Relaxed structures from a DFT study of a Ga dangling bond (backed by two As and one O) near the interface of Al2O3 on cation-terminated In0.5Ga0.5As(001)

They can include metastable forms and reference structures, such as a clean host or a free molecule. Learned potentials proposed many of the starting structures, and made any amorphous part.

A reaction's end (Al58As48Ga28H2In28O98, charge -1, net moment 1 μB), relaxed in r2SCAN:
262
Lattice="11.849 0 0 0 11.7451 0 0.4268 0.5867 31.418" pbc="T T T"
In 6.63 5.519 0.009
In 0.469 0.113 0.059
Ga 9.157 3.123 0.087
O 7.919 10.613 0.127
Ga 2.682 3.399 0.317
In 11.429 6.604 0.309
In 6.171 0.074 0.45
Ga 2.924 9.176 0.882
Ga 8.984 9.28 0.895
As 4.293 4.913 1.55
As 7.64 1.868 1.651
As 10.239 4.73 1.688
As 1.667 1.699 1.825
As 7.484 7.546 1.759
As 1.513 7.521 1.872
As 10.541 10.83 1.892
As 4.43 10.674 2.004
In 5.877 3.385 2.995
In 0.051 3.259 3.132
Ga 8.994 0.414 3.221
Ga 8.845 6.154 3.228
Ga 3.015 6.109 3.254
In 6.012 9.031 3.314
In 0.065 9.183 3.333
Ga 3.009 0.403 3.386
As 4.463 1.881 4.692
As 10.294 1.885 4.712
As 1.63 4.674 4.71
As 7.498 4.682 4.668
As 10.278 7.632 4.685
As 4.31 7.654 4.734
As 7.624 10.617 4.666
As 1.692 10.605 4.798
In 6.019 0.337 6.129
In 5.961 6.195 6.145
In 11.901 6.192 6.146
Ga 8.949 9.136 6.138
In 11.886 0.368 6.151
Ga 3.035 3.263 6.164
Ga 8.904 3.291 6.156
Ga 3.031 9.137 6.229
As 1.667 1.801 7.637
As 7.585 1.807 7.64
As 4.382 4.732 7.641
As 10.29 4.736 7.624
As 1.646 7.66 7.645
As 7.57 7.677 7.613
As 4.415 10.627 7.636
As 10.308 10.61 7.615
Ga 3.033 0.331 9.086
Ga 8.963 0.343 9.074
In 5.99 3.277 9.1
In 11.9 3.268 9.086
Ga 3.021 6.197 9.08
Ga 8.945 6.213 9.065
In 5.986 9.14 9.096
In 11.895 9.142 9.085
As 1.642 4.762 10.547
As 1.647 10.613 10.547
As 7.596 10.628 10.533
As 4.393 1.805 10.56
As 10.328 1.787 10.58
As 7.598 4.76 10.563
As 4.399 7.634 10.56
As 10.32 7.643 10.55
Ga 8.954 9.141 11.95
In 6.042 0.376 12.012
Ga 3.01 3.292 11.97
Ga 8.978 3.306 12.009
Ga 2.99 9.098 11.956
In 11.929 0.322 12.066
In 6.018 6.206 12.064
In 11.916 6.201 12.062
As 4.378 10.579 13.335
As 1.647 1.894 13.473
As 7.652 1.851 13.493
As 4.397 4.698 13.479
As 1.65 7.693 13.533
As 7.627 7.731 13.487
As 10.309 10.526 13.459
As 10.351 4.713 13.554
Ga 3.055 0.335 14.731
Ga 9.038 0.336 14.892
Ga 3.019 6.157 14.912
Ga 9.041 6.293 14.935
In 5.985 9.242 14.87
In 5.925 3.164 14.967
In 11.803 9.059 15.039
In 11.907 3.245 15.118
As 1.571 10.784 16.196
As 7.427 4.95 16.255
As 4.419 7.69 16.312
As 7.481 10.814 16.308
As 4.504 1.467 16.354
As 10.331 1.66 16.51
As 1.775 4.733 16.488
As 10.388 7.506 16.666
H 8.295 4.261 17.377
Ga 2.841 9.14 17.378
Ga 8.756 9.151 17.501
Ga 3.078 2.92 17.628
In 6.228 6.628 17.809
In 0.365 0.542 17.998
O 1.524 8.03 18.152
In 6.123 0.374 18.316
In 0.51 6.203 18.307
O 7.378 8.21 18.406
Ga 9.068 2.815 18.47
O 1.635 2.13 18.583
O 4.361 3.32 18.942
O 7.908 1.337 19.022
O 2.825 10.037 19.095
O 8.785 10.162 19.146
O 3.415 6.016 19.504
O 4.354 0.69 19.6
Al 1.388 8.995 19.602
O 5.748 10.237 19.711
O 0.761 4.619 19.763
Al 4.62 4.823 19.784
O 6.096 5.843 19.769
Al 7.259 9.313 19.797
O 11.546 9.345 19.879
O 11.663 11.782 19.947
Al 1.183 2.949 20.074
Al 10.228 10.638 20.15
Al 4.064 10.78 20.154
O 11.819 6.949 20.47
Al 4.408 2.226 20.58
Al 8.033 1.398 20.817
O 11.486 2.498 20.809
O 6.307 2.162 20.921
Al 3.145 6.798 20.995
O 2.306 8.302 20.95
O 2.638 2.92 21.088
O 9.616 0.46 21.177
Al 0.5 5.503 21.249
O 7.244 8.195 21.209
O 4.806 4.006 21.367
Al 6.247 6.697 21.358
Al 11.051 8.33 21.355
O 9.629 9.527 21.434
O 8.604 3.057 21.517
Al 11.456 0.842 21.663
O 3.231 10.591 21.808
Al 6.741 3.654 21.919
Al 10.333 3.272 21.957
O 2.17 5.644 21.986
O 4.599 6.909 21.985
O 7.369 11.864 21.964
O 4.333 1.171 22.175
O 11.01 4.89 22.241
O 6.973 5.409 22.344
O 1.296 0.904 22.385
Al 3.11 4.061 22.44
O 9.947 7.369 22.48
Al 8.542 8.524 22.513
O 0.387 9.018 22.548
Al 2.202 9.219 22.481
Al 6.009 1.05 22.631
Al 9.03 11.444 22.844
Al 2.91 12.071 22.831
O 10.916 11.41 23.069
O 11.061 2.269 23.232
O 6.555 2.66 23.369
Al 10.333 6.011 23.505
O 1.65 3.721 23.608
O 2.931 8.071 23.642
O 4.208 4.721 23.693
O 8.6 9.92 23.699
Al 1.104 2.028 23.803
Al 3.852 6.529 23.813
O 7.649 7.644 23.835
Al 11.858 10.19 23.848
O 8.871 1.139 23.956
Al 7.329 5.943 24.035
O 1.847 10.308 24.079
O 9.002 5.124 24.209
O 2.845 1.263 24.362
O 6.195 12.17 24.385
O 11.811 6.326 24.45
Al 7.362 1.739 24.616
Al 1.237 5.073 24.745
O 5.324 6.766 24.745
Al 10.366 1.622 24.894
Al 8.215 8.884 25.118
Al 2.457 8.952 25.111
O 12.145 1.399 25.228
O 6.854 4.742 25.235
Al 5.088 4.63 25.25
O 2.688 5.905 25.26
O 11.068 9.505 25.256
O 6.391 9.494 25.39
O 9.524 7.504 25.548
Al 8.598 4.092 25.686
Al 11.46 7.729 25.723
O 10.299 3.308 25.754
Al 3.743 1.43 25.891
Al 5.439 8.111 25.916
Al 6.106 11.172 25.854
O 4.683 2.993 25.961
O 7.879 2.48 26.073
O 1.299 8.276 26.219
O 3.777 8.722 26.228
O 9.797 12.179 26.249
O 1.089 4.261 26.315
O 4.603 11.755 26.536
O 8.63 9.642 26.709
Al 10.325 10.453 26.722
Al 0.788 1.002 26.846
O 4.593 5.323 26.92
Al 2.673 5.069 27.043
O 2.441 1.457 27.123
Al 11.463 3.625 27.09
O 11.195 6.539 27.072
Al 9.43 6.61 27.067
O 6.628 7.423 27.079
O 12.143 11.127 27.069
O 8.807 4.985 27.221
O 6.985 12.001 27.186
Al 8.513 1.195 27.345
Al 2.645 8.059 27.619
Al 4.925 3.62 27.74
O 11.594 2.026 27.853
O 1.957 6.415 27.996
Al 7.656 8.782 28.056
O 3.168 3.77 28.212
Al 5.671 6.285 28.151
O 10.853 9.415 28.232
O 6.363 4.548 28.448
O 4.209 7.518 28.414
O 6.072 9.663 28.44
Al 5.454 12.048 28.359
O 4.962 2.042 28.461
O 8.928 2.576 28.49
Al 12.148 6.17 28.485
O 8.906 7.423 28.471
Al 0.392 10.387 28.642
Al 8.121 4.135 28.675
O 11.791 4.453 28.684
O 1.992 9.488 28.7
Al 3.128 1.919 28.764
O 9.277 11.968 28.789
O 3.752 11.859 29.143
Al 10.559 1.401 29.205
Al 10.014 8.441 29.488
Al 5.224 8.516 29.459
O 8.449 9.454 29.537
O 6.237 7.076 29.74
O 11.465 7.163 29.704
O 11.77 11.753 29.715
Al 3.054 10.44 29.776
Al 8.114 11.119 29.797
O 6.56 11.992 29.822
O 1.765 2.103 29.909
Al 0.682 3.504 30.03
O 8.548 4.675 30.303
O 10.947 2.628 30.574
O 4.198 9.344 30.605
H 4.134 3.307 30.758
O 1.494 4.656 31.06
O 10.46 8.802 31.207
O 2.156 10.776 31.247

A reaction's end (Al58As48Ga28H2In28O98, charge -1, net moment 1 μB), relaxed in r2SCAN:
262
Lattice="11.849 0 0 0 11.7451 0 0.4268 0.5867 31.418" pbc="T T T"
In 6.614 5.522 0.004
In 0.462 0.119 0.053
Ga 9.151 3.125 0.082
O 7.915 10.614 0.122
Ga 2.675 3.394 0.32
In 11.417 6.606 0.304
In 6.164 0.07 0.448
Ga 2.917 9.176 0.876
Ga 8.975 9.279 0.894
As 4.29 4.901 1.559
As 7.637 1.862 1.652
As 10.236 4.726 1.689
As 1.659 1.693 1.831
As 7.48 7.539 1.765
As 1.509 7.516 1.868
As 10.538 10.824 1.894
As 4.426 10.666 2.007
In 5.875 3.373 3.005
In 0.043 3.251 3.14
Ga 8.989 0.404 3.225
Ga 8.84 6.143 3.234
Ga 3.01 6.103 3.258
In 6.004 9.021 3.322
In 0.061 9.173 3.337
Ga 3.002 0.391 3.392
As 4.458 1.866 4.701
As 10.289 1.872 4.724
As 1.627 4.664 4.717
As 7.496 4.667 4.683
As 4.306 7.642 4.747
As 10.277 7.618 4.693
As 7.62 10.604 4.676
As 1.688 10.59 4.811
In 6.012 0.321 6.142
Ga 8.944 9.117 6.147
In 11.879 0.351 6.165
Ga 3.03 3.248 6.172
Ga 8.899 3.27 6.179
In 5.957 6.178 6.16
In 11.897 6.176 6.159
Ga 3.025 9.12 6.248
As 1.664 1.785 7.648
As 10.288 4.721 7.646
As 7.57 7.658 7.63
As 10.304 10.585 7.631
As 7.581 1.775 7.667
As 4.379 4.711 7.657
As 1.641 7.638 7.668
As 4.414 10.609 7.656
Ga 3.026 0.313 9.103
Ga 8.956 0.299 9.104
In 11.9 3.248 9.104
In 5.986 3.254 9.12
Ga 3.019 6.172 9.103
Ga 8.941 6.195 9.091
In 5.986 9.12 9.117
In 11.886 9.118 9.108
As 4.388 1.779 10.583
As 10.327 1.756 10.589
As 1.642 4.736 10.576
As 7.597 4.735 10.583
As 4.4 7.612 10.58
As 10.315 7.625 10.591
As 1.643 10.59 10.566
As 7.6 10.572 10.586
In 6.033 0.34 12.033
Ga 3.012 3.265 12.003
Ga 8.976 3.265 12.019
Ga 2.989 9.075 11.974
Ga 8.945 9.078 12.039
In 11.917 0.29 12.082
In 6.023 6.187 12.087
In 11.919 6.181 12.092
As 4.384 10.536 13.364
As 7.621 1.844 13.501
As 1.644 1.851 13.494
As 4.397 4.688 13.498
As 10.3 10.517 13.513
As 10.349 4.672 13.562
As 7.642 7.621 13.592
As 1.655 7.677 13.561
Ga 3.065 0.302 14.748
Ga 8.984 0.329 14.899
Ga 3.042 6.153 14.94
In 5.977 9.174 14.901
In 5.959 3.226 15.009
In 11.929 3.25 15.115
Ga 9.008 6.096 15.073
In 11.799 9.023 15.073
As 1.606 10.729 16.213
As 4.502 1.489 16.33
As 7.463 10.789 16.315
As 4.496 7.591 16.384
As 10.372 1.61 16.505
As 7.637 4.566 16.533
As 1.772 4.737 16.5
As 10.38 7.46 16.689
Ga 2.901 9.081 17.407
Ga 8.766 9.136 17.502
Ga 3.082 2.931 17.622
In 6.415 6.472 17.795
In 0.429 0.505 18.026
Ga 8.884 2.85 18.007
O 1.538 8.022 18.156
In 6.1 0.415 18.279
In 0.496 6.211 18.316
O 7.389 8.185 18.394
O 1.64 2.138 18.579
O 7.88 1.507 18.922
O 4.36 3.342 18.936
H 9.644 3.744 19.023
O 2.833 10.04 19.093
O 8.774 10.18 19.13
O 3.403 6.031 19.511
O 4.356 0.71 19.59
Al 1.383 9.002 19.596
O 5.75 10.257 19.683
O 0.765 4.635 19.765
Al 4.612 4.846 19.783
O 6.1 5.842 19.788
Al 7.247 9.314 19.769
O 11.53 9.343 19.843
O 11.699 11.768 19.96
Al 1.187 2.966 20.068
Al 10.228 10.652 20.132
Al 4.071 10.796 20.146
O 11.825 6.964 20.474
Al 4.411 2.253 20.568
Al 8.058 1.474 20.741
O 11.501 2.508 20.805
O 6.315 2.202 20.886
O 2.303 8.324 20.95
Al 3.141 6.819 20.999
O 9.62 0.494 21.114
O 2.639 2.935 21.084
O 7.238 8.215 21.196
Al 0.506 5.519 21.253
Al 11.046 8.347 21.342
O 4.797 4.024 21.367
Al 6.242 6.717 21.36
O 9.629 9.552 21.42
O 8.61 3.097 21.493
Al 11.466 0.857 21.644
O 3.24 10.614 21.803
Al 10.339 3.288 21.937
Al 6.751 3.685 21.902
O 7.386 11.911 21.897
O 2.171 5.663 21.993
O 4.596 6.932 21.987
O 4.349 1.195 22.156
O 11.008 4.908 22.233
O 6.972 5.434 22.347
O 1.301 0.918 22.378
Al 3.115 4.078 22.435
O 9.941 7.391 22.469
Al 8.536 8.549 22.498
O 0.382 9.048 22.527
Al 2.2 9.245 22.477
Al 6.03 1.076 22.593
Al 9.022 11.474 22.798
Al 2.923 12.103 22.813
O 10.906 11.431 23.032
O 11.062 2.292 23.222
O 6.564 2.682 23.345
Al 10.328 6.031 23.494
O 1.65 3.739 23.602
O 2.925 8.091 23.637
O 4.207 4.741 23.694
O 8.586 9.953 23.674
Al 1.101 2.047 23.79
Al 3.849 6.549 23.812
O 7.648 7.67 23.824
Al 11.849 10.216 23.828
O 8.875 1.157 23.927
Al 7.322 5.97 24.037
O 1.836 10.324 24.073
O 8.998 5.151 24.209
O 2.851 1.286 24.346
O 11.807 6.347 24.439
O 6.211 12.182 24.351
Al 7.368 1.757 24.59
Al 1.234 5.092 24.736
O 5.325 6.789 24.74
Al 10.364 1.64 24.876
Al 8.212 8.914 25.1
Al 2.447 8.971 25.106
O 12.142 1.405 25.213
Al 5.088 4.642 25.245
O 6.852 4.761 25.233
O 11.061 9.528 25.238
O 2.682 5.925 25.256
O 6.388 9.515 25.381
O 9.521 7.528 25.539
O 10.298 3.323 25.744
Al 8.597 4.109 25.677
Al 11.453 7.749 25.712
Al 6.107 11.197 25.828
Al 3.741 1.448 25.879
Al 5.434 8.134 25.911
O 4.683 3.006 25.954
O 7.879 2.493 26.053
O 1.29 8.294 26.215
O 3.77 8.74 26.222
O 9.792 12.196 26.233
O 1.085 4.277 26.306
O 4.604 11.773 26.512
O 8.626 9.663 26.696
Al 10.322 10.471 26.709
Al 0.784 1.015 26.832
O 4.589 5.335 26.914
Al 2.67 5.083 27.035
O 2.438 1.468 27.11
Al 11.46 3.639 27.08
Al 9.425 6.626 27.055
O 11.19 6.553 27.061
O 6.622 7.442 27.073
O 12.136 11.142 27.062
O 8.805 5 27.213
O 6.981 12.017 27.173
Al 8.51 1.21 27.329
Al 2.639 8.073 27.611
Al 4.922 3.631 27.734
O 11.593 2.039 27.843
O 1.953 6.428 27.989
Al 7.652 8.801 28.043
Al 5.668 6.299 28.142
O 3.164 3.781 28.203
O 10.849 9.426 28.222
Al 5.454 12.057 28.347
O 6.361 4.56 28.439
O 4.205 7.532 28.405
O 6.067 9.679 28.434
O 4.958 2.051 28.453
O 8.925 2.589 28.475
Al 12.142 6.183 28.474
O 8.9 7.438 28.459
Al 12.236 10.398 28.632
Al 8.119 4.148 28.667
O 11.79 4.465 28.677
O 1.985 9.5 28.694
Al 3.125 1.926 28.752
O 9.273 11.981 28.777
O 3.749 11.864 29.127
Al 10.556 1.412 29.193
Al 5.221 8.527 29.451
Al 10.008 8.451 29.478
O 8.446 9.468 29.525
O 6.229 7.085 29.736
O 11.46 7.172 29.697
O 11.764 11.762 29.708
Al 3.051 10.45 29.769
Al 8.114 11.132 29.789
O 6.559 12.004 29.815
O 1.763 2.109 29.901
Al 0.679 3.511 30.021
O 8.541 4.678 30.301
O 10.943 2.636 30.565
O 4.194 9.352 30.599
H 4.129 3.303 30.762
O 1.49 4.655 31.062
O 10.448 8.803 31.202
O 2.155 10.785 31.242

A reaction's end (Al58As48Ga28H2In28O98, charge -1, net moment 1 μB), relaxed in r2SCAN:
262
Lattice="11.849 0 0 0 11.7451 0 0.4268 0.5867 31.418" pbc="T T T"
In 6.625 5.526 0.006
In 0.464 0.117 0.058
Ga 9.151 3.128 0.086
O 7.918 10.616 0.126
Ga 2.679 3.403 0.315
In 11.424 6.609 0.306
In 6.169 0.076 0.452
Ga 2.92 9.177 0.88
Ga 8.982 9.283 0.895
As 4.293 4.913 1.549
As 7.639 1.87 1.651
As 10.239 4.732 1.686
As 1.668 1.7 1.823
As 7.485 7.546 1.76
As 1.511 7.521 1.869
As 10.541 10.831 1.892
As 4.429 10.673 2.003
In 5.878 3.386 2.996
In 0.053 3.26 3.129
Ga 8.995 0.414 3.221
Ga 8.846 6.153 3.229
Ga 3.015 6.109 3.253
In 6.012 9.032 3.314
In 0.066 9.183 3.333
Ga 3.009 0.403 3.385
As 4.466 1.879 4.691
As 10.299 1.883 4.709
As 1.633 4.672 4.709
As 7.5 4.68 4.672
As 10.281 7.629 4.684
As 4.312 7.653 4.733
As 7.627 10.615 4.666
As 1.694 10.604 4.799
In 6.022 0.336 6.129
In 5.964 6.195 6.148
In 11.904 6.188 6.146
Ga 8.951 9.131 6.138
In 11.887 0.366 6.152
Ga 3.04 3.262 6.164
Ga 8.91 3.285 6.157
Ga 3.033 9.134 6.229
As 1.671 1.8 7.634
As 7.597 1.796 7.641
As 4.388 4.729 7.643
As 10.294 4.733 7.627
As 1.65 7.654 7.645
As 7.574 7.674 7.618
As 4.421 10.622 7.635
As 10.313 10.601 7.615
Ga 3.038 0.328 9.08
Ga 8.966 0.324 9.081
In 6.011 3.278 9.094
In 11.909 3.268 9.086
Ga 3.026 6.195 9.083
Ga 8.947 6.206 9.07
In 5.99 9.14 9.103
In 11.899 9.133 9.086
As 4.414 1.797 10.541
As 1.658 10.603 10.542
As 10.338 1.775 10.572
As 1.647 4.761 10.552
As 7.608 4.755 10.573
As 4.405 7.631 10.563
As 10.325 7.636 10.556
As 7.603 10.611 10.554
Ga 3.05 3.293 11.947
In 6.042 0.371 12.017
Ga 8.993 3.285 12.006
Ga 2.997 9.094 11.961
Ga 8.947 9.1 11.977
In 11.933 0.307 12.053
In 6.025 6.209 12.075
In 11.918 6.198 12.073
As 4.401 10.556 13.346
As 1.708 1.859 13.423
As 7.611 1.889 13.492
As 4.397 4.706 13.476
As 1.653 7.697 13.543
As 7.643 7.682 13.536
As 10.309 10.516 13.459
As 10.343 4.706 13.554
Ga 3.108 0.335 14.736
Ga 8.945 0.303 14.813
Ga 3.051 6.178 14.92
In 5.989 9.203 14.895
In 5.988 3.312 15.034
In 12.026 3.292 15
Ga 8.954 6.152 15.033
In 11.791 9.038 15.053
As 1.637 10.73 16.182
As 10.626 1.433 16.281
As 4.535 1.522 16.324
As 7.476 10.815 16.32
As 4.488 7.622 16.369
As 1.792 4.747 16.491
As 7.679 4.653 16.518
As 10.367 7.483 16.664
H 9.77 2.43 17.059
Ga 2.885 9.076 17.401
Ga 8.759 9.149 17.507
Ga 3.09 2.931 17.623
In 6.4 6.493 17.762
In 0.543 0.43 18.077
O 1.526 8.007 18.15
In 6.105 0.44 18.304
In 0.461 6.203 18.283
O 7.371 8.201 18.386
O 1.641 2.143 18.586
Ga 8.849 3.163 18.681
O 4.362 3.323 18.949
O 7.865 1.461 19.011
O 2.798 10.037 19.094
O 8.761 10.176 19.148
O 3.401 6.011 19.509
O 4.325 0.7 19.602
Al 1.369 8.966 19.6
O 5.728 10.248 19.694
O 0.737 4.637 19.753
Al 4.619 4.835 19.778
O 6.101 5.837 19.775
Al 7.228 9.31 19.772
O 11.529 9.356 19.857
O 11.661 11.79 19.968
Al 1.168 2.97 20.069
Al 10.21 10.651 20.148
Al 4.05 10.784 20.146
O 11.818 6.974 20.47
Al 4.384 2.234 20.585
Al 8.015 1.404 20.81
O 11.483 2.51 20.814
O 6.284 2.168 20.938
O 2.302 8.304 20.95
Al 3.138 6.798 20.995
O 2.621 2.935 21.087
O 9.601 0.471 21.166
Al 0.488 5.521 21.243
O 7.233 8.205 21.198
O 4.79 4.017 21.371
Al 6.237 6.705 21.352
Al 11.039 8.347 21.352
O 9.625 9.543 21.434
O 8.59 3.073 21.498
Al 11.445 0.861 21.675
O 3.223 10.598 21.804
Al 6.696 3.672 21.929
Al 10.324 3.286 21.953
O 2.155 5.652 21.988
O 4.59 6.916 21.986
O 7.356 11.875 21.961
O 4.315 1.181 22.182
O 10.996 4.906 22.234
O 1.286 0.912 22.392
Al 3.096 4.072 22.44
O 6.956 5.42 22.351
O 9.937 7.383 22.475
Al 8.529 8.538 22.505
O 0.38 9.04 22.537
Al 2.196 9.227 22.474
Al 5.994 1.062 22.63
Al 9.016 11.456 22.84
Al 2.898 12.071 22.838
O 10.901 11.425 23.069
O 11.047 2.28 23.229
O 6.541 2.673 23.376
Al 10.32 6.026 23.503
O 1.641 3.731 23.61
O 2.922 8.081 23.64
O 4.199 4.729 23.696
O 8.588 9.932 23.694
Al 1.101 2.038 23.807
Al 3.847 6.54 23.813
O 7.642 7.657 23.83
Al 11.85 10.204 23.842
O 8.858 1.152 23.95
Al 7.31 5.96 24.04
O 1.842 10.321 24.074
O 8.989 5.138 24.209
O 2.834 1.269 24.368
O 11.802 6.338 24.445
O 6.185 12.178 24.384
Al 7.35 1.747 24.618
Al 1.228 5.086 24.744
O 5.322 6.779 24.74
Al 10.355 1.632 24.89
Al 8.207 8.895 25.113
Al 2.449 8.963 25.107
O 12.134 1.409 25.227
Al 5.08 4.628 25.25
O 6.844 4.751 25.237
O 11.062 9.516 25.249
O 2.68 5.917 25.259
O 6.385 9.504 25.389
O 9.518 7.514 25.543
Al 8.589 4.102 25.683
Al 11.453 7.74 25.719
O 10.29 3.318 25.751
Al 3.735 1.435 25.895
Al 5.432 8.121 25.915
Al 6.098 11.18 25.853
O 4.676 2.995 25.962
O 7.872 2.489 26.073
O 1.292 8.287 26.215
O 3.77 8.732 26.224
O 9.787 12.187 26.244
O 1.08 4.272 26.313
O 4.596 11.76 26.537
O 8.624 9.651 26.704
Al 10.319 10.463 26.718
Al 0.78 1.011 26.844
O 4.586 5.328 26.916
Al 2.666 5.077 27.041
O 2.433 1.463 27.125
Al 11.455 3.634 27.087
O 11.189 6.547 27.067
Al 9.424 6.619 27.063
O 6.623 7.431 27.075
O 12.134 11.136 27.065
O 8.801 4.994 27.218
O 6.977 12.011 27.185
Al 8.506 1.204 27.344
Al 2.639 8.068 27.615
Al 4.918 3.626 27.741
O 11.586 2.035 27.851
O 1.951 6.423 27.993
Al 5.667 6.292 28.146
Al 7.651 8.79 28.052
O 3.161 3.778 28.21
O 10.847 9.421 28.227
O 6.357 4.554 28.445
O 4.204 7.525 28.406
O 6.066 9.67 28.436
Al 5.449 12.055 28.36
O 4.956 2.048 28.461
O 8.921 2.584 28.488
Al 12.142 6.178 28.481
O 8.9 7.431 28.467
Al 12.234 10.394 28.637
Al 8.116 4.142 28.674
O 11.786 4.461 28.682
O 1.986 9.496 28.696
Al 3.122 1.925 28.765
O 9.272 11.976 28.786
O 3.746 11.865 29.144
Al 10.553 1.408 29.204
Al 10.009 8.447 29.484
Al 5.219 8.522 29.454
O 8.444 9.461 29.533
O 6.231 7.082 29.736
O 11.46 7.17 29.7
O 11.764 11.76 29.712
Al 3.048 10.446 29.775
Al 8.111 11.126 29.796
O 6.557 11.997 29.822
O 1.757 2.109 29.907
Al 0.676 3.511 30.028
O 8.542 4.681 30.302
O 10.941 2.635 30.572
O 4.192 9.348 30.601
H 4.127 3.313 30.749
O 1.49 4.66 31.061
O 10.456 8.808 31.204
O 2.151 10.778 31.246
